CoPt12Cu3 (P4/mmm) by r²SCAN -> ΔH$_f$ -0.14 eV/atom
BiNiIn2S6 (P21/m) by r2SCAN+rVV10 -> ΔH$_f$ -0.50 eV/atom
TiCrAs (Pnma) by r²SCAN -> ΔH$_f$ -0.66 eV/atom
thallium lanthanum neptunium oxide (TlLa$_2$NpO$_8$) (No. 10) by r²SCAN -> ΔH$_f$ -2.75 eV/atom
Y$_3$MgRhPt$_2$Zn$_2$ (No. 38) by r²SCAN -> ΔH$_f$ -0.93 eV/atom
Na2InAcI6 (R3) by r2SCAN+rVV10 -> ΔH$_f$ -1.36 eV/atom
intermetallic CaLa$_4$Co$_2$ (No. 2) by r²SCAN -> ΔH$_f$ 0.06 eV/atom
nickel zinc germanide (NiZnGe) (No. 216) by r²SCAN -> ΔH$_f$ -0.16 eV/atom
MgIn2GaSn2 (Ibam) by r²SCAN -> ΔH$_f$ 0.01 eV/atom
calcium nickel carbide (CaNiC$_2$) (No. 38) by r²SCAN -> ΔH$_f$ -0.26 eV/atom
lanthanum gold nitride (LaAuN) (No. 129) by r²SCAN -> ΔH$_f$ -1.01 eV/atom
BaCa2Au2 (I4/mmm) by r²SCAN -> ΔH$_f$ -0.64 eV/atom
intermetallic Mg$_2$PdAl$_6$ (No. 164) by r²SCAN -> ΔH$_f$ -0.18 eV/atom
Ba2PdCuZn6 (Fm-3m) by r²SCAN -> ΔH$_f$ -0.22 eV/atom
intermetallic Au$_2$ZnGa$_8$ (No. 12) by r²SCAN -> ΔH$_f$ 0.00 eV/atom
sodium manganese sulfide (NaMnS$_2$) (No. 31) by r²SCAN -> ΔH$_f$ -1.15 eV/atom
intermetallic V$_3$MoRu$_2$ (No. 123) by r²SCAN -> ΔH$_f$ -0.29 eV/atom
radium aluminum germanide (Ra$_3$Al$_2$Ge$_2$) (No. 71) by r²SCAN -> ΔH$_f$ -0.45 eV/atom
PtAuZn2 (P4/mmm) by r²SCAN -> ΔH$_f$ -0.42 eV/atom
intermetallic La$_5$Zn$_2$Sn (No. 140) by r²SCAN -> ΔH$_f$ -0.44 eV/atom
TlPuO(AsO$_4$) (No. 15) by r²SCAN -> ΔH$_f$ -2.09 eV/atom
Cs$_2$BaP$_2$O$_7$ (No. 14) by r²SCAN -> ΔH$_f$ -2.71 eV/atom
zirconium tantalum boride (ZrTa$_2$B$_4$) (No. 71) by r²SCAN -> ΔH$_f$ -0.93 eV/atom
CsCuTcBr6 (P312) by r2SCAN+rVV10 -> ΔH$_f$ -0.83 eV/atom
zirconium platinum hydride (ZrPtH) (No. 129) by r²SCAN -> ΔH$_f$ -0.91 eV/atom
lead niobium selenide (PbNb$_5$Se$_8$) (No. 12) by r²SCAN -> ΔH$_f$ -0.90 eV/atom
Fr$_3$Ca$_2$I$_2$Cl$_5$ (No. 139) by r2SCAN+rVV10 -> ΔH$_f$ -2.41 eV/atom
strontium chromium tantalum oxide (Sr$_2$CrTaO$_6$) (No. 225) by r2SCAN+U -> ΔH$_f$ -3.21 eV/atom
C$_{15}$H$_{18}$N$_2$O$_3$ (No. 2) by r2SCAN+rVV10 -> ΔH$_f$ -0.15 eV/atom
intermetallic YNi$_3$Cu$_2$ (No. 191) by r²SCAN -> ΔH$_f$ -0.25 eV/atom
Y3RhGa3Si2 (P-62m) by r²SCAN -> ΔH$_f$ -0.85 eV/atom
intermetallic DyAuAl (No. 62) by r²SCAN -> ΔH$_f$ -0.89 eV/atom